DFT results

r2SCAN+rVV10 run on cubic ZrO₂(110) on top of cubic C(110) finished: work of separation = 1.34 J/m², interface dipole = -3.50 eV
r2SCAN+rVV10 run on P3121 GeO2(10-10) on Fm-3m Li2O(111) finished: work of separation = 1.21 J/m², interface dipole = 2.90 eV
r2SCAN+rVV10 run on NbAs(001) on top of NaMgF₃(101) (remark: this method failed a lab check: work of separation) finished: work of separation = 0.34 J/m²
r2SCAN+rVV10 run on CuS(0001) on top of Hf₂N₂S(0001) (remark: this method failed a lab check: work of separation) finished: work of separation = 1.40 J/m²
r2SCAN+rVV10 run on InSe(0001) [P6̄m2] on top of cubic C(110) finished: work of separation = 0.34 J/m², interface dipole = 0.03 eV
r2SCAN+rVV10 run on NbP(001) on top of hexagonal Co(101̄1) (remark: the work of separation and contact potential missed their lab checks) finished: work of separation = 3.69 J/m², shortest distance across = 2.19 Å, contact potential = -0.20 eV
r2SCAN+rVV10 run on rhombohedral Al₂O₃(0001) on top of SiC₂N₄(111) finished: work of separation = 1.24 J/m²
r2SCAN+rVV10 run on PtSi(100) on top of trigonal GeO₂(101̄0) (remark: this method failed a lab check: work of separation) finished: work of separation = 1.89 J/m²
r2SCAN+rVV10 run on I41md NbP(001) on Pnma YF3(010) (remark: this method failed a lab check: work of separation) finished: work of separation = 0.33 J/m²
r2SCAN+rVV10 run on TlF(100) on top of SiO₂(100) [I4̄2d] finished: work of separation = 0.15 J/m², shortest distance across = 3.24 Å, interface dipole = 0.05 eV
r2SCAN+rVV10 run on film of In(101) on Si₃N₄(101̄0) (α-silicon nitride structure) (remark: this method failed its lab check) finished: work of separation = 1.19 J/m²
r2SCAN+rVV10 run on film of Bi(0001) on TiO₂(100) (rutile structure) (remark: this method failed a lab check: a work of adhesion's change between two substrates) finished: work of separation = 0.31 J/m², work of adhesion (at most twice the metal's surface energy) = 0.31 J/m², contact angle = 90 degrees
r2SCAN+rVV10 run on P-3m1 Mg3Sb2(0001) on Fd-3m Si(111) finished: work of separation = 1.45 J/m², interface dipole = -1.57 eV
r2SCAN+rVV10 run on Zr(0001) on top of Ga₂S₃(010) (remark: this method failed a lab check: work of separation) finished: work of separation = 2.63 J/m²
r2SCAN+rVV10 run on film of TiAl(101) on Si₃N₄(101̄0) (α-silicon nitride structure) (remark: this method failed its lab check) finished: work of separation = 2.36 J/m², work of adhesion (at most twice the metal's surface energy) = 2.36 J/m², contact angle = 81 degrees
r2SCAN+rVV10 run on TiAl₃(112) on top of AuSn(0001) finished: work of separation = 2.24 J/m²
r2SCAN+rVV10 run on R3m InSe(0001) on Fd-3m Si(111) finished: work of separation = 0.91 J/m², interface dipole = 1.29 eV
r2SCAN+rVV10 run on IrSi(101) on top of Cu₂CdSiSe₄(010) (remark: this method failed a lab check: work of separation) finished: work of separation = 0.95 J/m²
r2SCAN+rVV10 run on P42/mnm RuO2(100) on Fm-3m Co2FeAl(110) finished: work of separation = 3.35 J/m²
r2SCAN+rVV10 run on I-42d AgAlSe2(110) on Fd-3m Si(111) finished: work of separation = 1.26 J/m², interface dipole = -0.04 eV
r2SCAN+rVV10 run on film of Pd(001) on LiAlO₂(100) (γ-LiAlO2 structure) (remark: this method failed a lab check: a work of adhesion's change between two substrates) finished: work of separation = 1.10 J/m², work of adhesion (at most twice the metal's surface energy) = 1.10 J/m², contact angle = 118 degrees
r2SCAN+rVV10 run on P63/mmc C(0001) on I41md TaP(001) (remark: the work of separation and contact potential missed their lab checks) finished: work of separation = 0.42 J/m², shortest distance across = 3.36 Å, contact potential = -0.23 eV
r2SCAN+rVV10 run on NbAs(001) on top of Nb₃S₄(112̄0) (remark: the work of separation and contact potential missed their lab checks) finished: work of separation = 0.72 J/m², contact potential = -0.29 eV
r2SCAN+rVV10 run on NbAs(001) on top of CuAl(112̄) (remark: the work of separation and contact potential missed their lab checks) finished: work of separation = 1.59 J/m², contact potential = 0.11 eV
r2SCAN+rVV10 run on Pd₄Se(100) on top of InGaP₂(100) [zincblende (110)] (remark: this method failed a lab check: work of separation) finished: work of separation = 2.51 J/m²
r2SCAN+rVV10 run on P63/mmc AuSn(0001) on F-43m AlSb(111)B (remark: this method failed a lab check: work of separation) finished: work of separation = 1.20 J/m²
r2SCAN+rVV10 run on Pnma FeB(001) on P63/mmc V2AlC(0001) finished: work of separation = 5.43 J/m², shortest distance across = 2.12 Å, contact potential = -0.21 eV
r2SCAN+rVV10 run on NiS(112̄0) on top of Ta₂GaC(0001) finished: work of separation = 4.02 J/m², shortest distance across = 2.42 Å
r2SCAN+rVV10 run on BiF₃(101) on top of PdSe(110) finished: work of separation = 0.17 J/m², interface dipole = 0.39 eV
r2SCAN+rVV10 run on I-42d MgSiAs2(001) on I-42d MgGeAs2(001), fit 2 finished: work of separation = 1.99 J/m², interface dipole = 0.06 eV
r2SCAN+rVV10 run on film of Cu₃Au(111) on TiO₂(110) (rutile structure) (remark: this method failed a lab check: a work of adhesion's change between two substrates) finished: work of separation = 0.75 J/m², work of adhesion (at most twice the metal's surface energy) = 0.75 J/m², contact angle = 123 degrees
r2SCAN+rVV10 run on TbTe(100) on top of 4H SiC(0001)A (remark: this method failed a lab check: work of separation) finished: work of separation = 1.92 J/m²